Simulation summary

melt-quenched amorphous InGaZnO4 (quench rate 270 K/ps), O atom (bonded to 1 In, 1 Ga and 2 Zn at 1.87 to 2.20 Å), non-defective cell, melt-quench realization 1 by DFT-r2SCAN (remark: such values missed their lab check; a learned potential made the glass) -> quadrupole coupling C_Q of ¹⁷O -2.18 MHz, field-gradient asymmetry η 0.74
the gas-phase dissociation TaF(OH)⁺ → TaF⁺ + OH by ωB97M-V//ωB97X-D3(BJ) (remark: not checked against measurements) -> dissociation energy at 0 K 5.77 eV